DFT results

r²SCAN predicts that MgHfZrN3 (C2/m) has a polarization-dependent reflectance difference (555 nm) of 9 points.
r²SCAN predicts that CaZr2N3 (C2/m) has a polarization-dependent reflectance difference (555 nm) of 2 points.
r²SCAN+rVV10 gives KBa3Bi3SnO12 (R-3m) a polarization-dependent reflectance difference (555 nm) of 1 points.
r²SCAN predicts that thulium dihydride (TmH2) (Fm-3m) has a polarization-dependent reflectance difference (555 nm) of 0 points.
r²SCAN predicts that KMgSbTe (P4/nmm) has a polarization-dependent reflectance difference (555 nm) of 63 points.
r²SCAN gives Cs3Ge (C2) (wavelength: 555, thickness: 200) a polarization-dependent reflectance difference (555 nm) of 4 points.
r²SCAN+rVV10 predicts that La3Mg2As2S2 (R-3m) has a polarization-dependent reflectance difference (555 nm) of 2 points.
r²SCAN gives Cu7S3Cl4 (P3m1) a polarization-dependent reflectance difference (555 nm) of 3 points.
r²SCAN+rVV10 predicts that In3Se2S2 (R-3m) has a polarization-dependent reflectance difference (555 nm) of 2 points.
r²SCAN gives K2GeH2 (P-1) (wavelength: 555, thickness: 200) a polarization-dependent reflectance difference (555 nm) of 9 points.
r²SCAN predicts that Sr7CaTa6V2O24 (R32) (wavelength: 555, thickness: 200) has a polarization-dependent reflectance difference (555 nm) of 1 points.
r²SCAN predicts that Mg4Ti2Ta3N9 (C2/m) has a polarization-dependent reflectance difference (555 nm) of 11 points.
r²SCAN predicts that Cu2MgS3 (Cc) has a polarization-dependent reflectance difference (555 nm) of 26 points.
r²SCAN predicts that Ga7N6 (R3m) has a polarization-dependent reflectance difference (555 nm) of 16 points.
r²SCAN gives Ti4Ge2N7 (R-3m) a polarization-dependent reflectance difference (555 nm) of 0 points.
r²SCAN gives Rb5Ge2H4 (P-1) a polarization-dependent reflectance difference (555 nm) of 10 points.
r²SCAN gives MgHf2N3 (C2/m) a polarization-dependent reflectance difference (555 nm) of 2 points.
r²SCAN gives Cu3GaS4 (I-42m) a polarization-dependent reflectance difference (555 nm) of 1 points.
r²SCAN predicts that Ge2AsO6 (P42/mnm) has a polarization-dependent reflectance difference (555 nm) of 10 points.
r²SCAN predicts that PdGaO2 (R-3m) has a polarization-dependent reflectance difference (555 nm) of 4 points.
r²SCAN+rVV10 gives La8Mg2P3S6 (R-3m) a polarization-dependent reflectance difference (555 nm) of 3 points.
PBEsol gives Mg2HfZr3N6 (C2/m) (wavelength: 555, thickness: 200) a polarization-dependent reflectance difference (555 nm) of 2 points.
r²SCAN+rVV10 predicts that In5SnO8 (F-43m) has a polarization-dependent reflectance difference (555 nm) of 0 points.
r²SCAN predicts that copper(II) sulfide (CuS) (F-43m) has a polarization-dependent reflectance difference (555 nm) of 0 points.